Calculations on Sn2S5 in C2/m with DD-r2SCANH+SOC yield a computed band gap of 1.5 eV.

Calculations on Zn2Ge in Fm-3m with HISS yield a computed band gap of 0.0 eV.